## alpha-Ge, complex formed by nitrogen on a lattice site and aluminum on a lattice site, at the measured lattice, charge -1, spin 1/2, about Cs symmetry, nucleus: Ge with 4 Ge at 2.44 to 2.45 Å, 2.45 Å from the atom with the most spin, mean of 2 alike
HSE06 results
remark: this charge is never the stable one; the isotropic part lacks core polarization
⁷³Ge Fermi contact hyperfine interaction: -5.68 MHz
anisotropic ⁷³Ge hyperfine coupling constant b (A∥ = a + 2b): -2.00 MHz